First-principles data

Formula & Theory & Remark & Bond dissociation energy at 0 K [eV] \\
\hline
gas-phase dissociation GeEt2Cl2 → GeEtCl2 + C2H5 & PBE0-D3(BJ)//ωB97X-D3(BJ) & not checked against measurements & 3.09 \\
bond scission in a free V(OH)4 molecule to form V(OH)3 and OH & ωB97M-V//ωB97X-D3(BJ) & not checked against measurements & 3.76 \\
gas-phase dissociation BMe2(NHtBu) → BMe(NHtBu) + CH3 & ωB97M-V//ωB97X-D3(BJ) & not checked against measurements & 4.39 \\
gas-phase dissociation Si(NMe2)2(OiPr) → Si(NMe2)(OiPr) + NMe2 & B2GP-PLYP-D3(BJ)//ωB97X-D3(BJ) & not checked against measurements & 1.90 \\
the gas-phase dissociation GeF2(OH)2 → GeF(OH)2 + F & r2SCAN-D4//ωB97X-D3(BJ) & not checked against measurements & 5.28 \\
gas-phase dissociation TaMeCl → TaCl + CH3 & CCSD(T)//ωB97X-D3(BJ) & not checked against measurements; includes a large, rough spin-orbit shift; a ground state's spin is unsure & 2.88 \\
H atom loss from gaseous TeHBr to form TeBr & CCSD(T)//ωB97X-D3(BJ) & not checked against measurements & 2.55 \\
gas-phase dissociation MoO2Me → Mo(O)Me + O & CCSD(T)//ωB97X-D3(BJ) & not checked against measurements; some of this molecule's thresholds have a large triples correction & 6.64 \\